Q: What does r²SCAN with spin–orbit coupling give for Hf3Nb2Ga3 (P63/mcm) (r2SCAN structure)?
A: The product of bulk resistivity and electron mean free path for current along a, with constant mean free path is 35.1 ×10⁻¹⁶ Ω m², the ρλ along the c axis at constant λ is 26.1 ×10⁻¹⁶ Ω m² and the constant-mean-free-path ρλ (harmonic mean over the three principal axes) is 31.5 ×10⁻¹⁶ Ω m².

Task: estimate the ωB97M-V//r²SCAN+rVV10 result for the ligand transfer F* + TiCl4 → Cl* + TiFCl3, which hands Cl to a top Zr atom (originally bonded to 5 F and 3 O) on fluorinated monoclinic ZrO2(-111), with 18.0 F per nm² (1.33 nm² cell) (remark: not checked against measurements; other bonds change too; the product has a lower form; the starting site has a lower form; the surface is metastable, as it has a lower form).
Answer: ΔE (separated reactants → separated products) 0.94 eV and E_des of the gaseous product 1.51 eV

Q: What does detailed balance with unit sticking on r²SCAN+rVV10//rev-vdW-DF2 give for TaBr5 adsorbed on Al-terminated Al3Ta(110) (remark: the same calculation in rev-vdW-DF2 missed its lab check on binding energies)?
A: The desorption rate constant at 200 °C, log10(k/s⁻¹) is -9.8, the desorption rate constant at 300 °C, log10(k/s⁻¹) is -5.1 and the desorption rate constant at 400 °C, log10(k/s⁻¹) is -1.8.

Q: What does r²SCAN+rVV10 give for the band of the rock of CH2 bonded to C and Si (mixed with the rock of CH3 bonded to C; one mode per cell) at the reacting site after the step O-H* + Si(nPr)Cl3 → O-Si(nPr)Cl2* + HCl on amorphous SiO2 with 4.1 OH per nm² (1.5 nm² cell) (remark: not checked against measurements; one small patch, and a learned potential made the glass; the product may have lower forms)?
A: The IR intensity per cell with the field normal to the surface is 0.1 km/mol.

Task: estimate the LAK ΔSCF on r²SCAN geometries result for an In atom (with a share of the trapped electrons; neighbours O at 2.10, 2.11, 2.13 and 2.25 Å; nearest metal Zn at 2.63 Å; 2.04 Å from the defect) at an O vacancy holding one H (charge -1; as H on metal; the missing O was bonded to 1 In and 3 Zn; nearest metals Zn at 1.6 Å, Zn at 1.8 Å, In at 2.0 Å, Zn at 2.1 Å and Zn at 3.5 Å) in In-Ga-Zn oxide (amorphous, 1:1:4 metal atomic ratio) (remark: not checked against measurements; a learned potential made the glass; it may ionize in a larger cell; metals trap two of the electrons, and in HSE06 such forms are almost never as stable as charge +1; without the cell's charged background, about 0.2 eV higher per unit of positive charge).
Answer: In 3d BE shift vs. mean In BE of the defect-free film -0.67 eV

Q: What does DFT (PBEsol) give for H segregated at the Σ9 (221)[1-10] symmetric tilt grain boundary in fcc Rh (one impurity atom per 0.87 nm²) (remark: only its sign in r2SCAN was checked against measurements)?
A: The effect of solute on work of separation, per solute atom, Rice-Wang (positive = cohesion-enhancing, negative = embrittling), ground-state solute site on either fracture surface is -0.49 eV.

Task: estimate the r²SCAN + T-matrix and Boltzmann transport result for an arsenic substitutional on magnesium (As_{Mg}) in periclase (MgO) ([defect] = 1×10²⁰ cm⁻³, q = +3, ignoring scattering from mobile carriers) (remark: this method missed its lab check on dopants that give free carriers; the defect's scattering is probably a little low).
Answer: average phonon-defect relaxation rate 1/τ at 2 THz, force-constant change only 0.64 ns⁻¹, average phonon-defect relaxation rate 1/τ at 3 THz, force-constant change only 2.7 ns⁻¹, average phonon-defect relaxation rate 1/τ at 4 THz, force-constant change only 7.3 ns⁻¹, average phonon-defect relaxation rate 1/τ at 6 THz, force-constant change only 90 ns⁻¹, average phonon-defect relaxation rate 1/τ at 8 THz, force-constant change only 130 ns⁻¹ and average phonon-defect relaxation rate 1/τ at 12 THz, force-constant change only 190 ns⁻¹

Q: What does r²SCAN-D4//ωB97X-D3(BJ) give for the process e⁻ + RhH(PF3) → RhH + PF3⁻ (dissociative attachment, gas phase) (remark: not checked against measurements)?
A: The thermochemical threshold E_th(0 K) is 2.44 eV.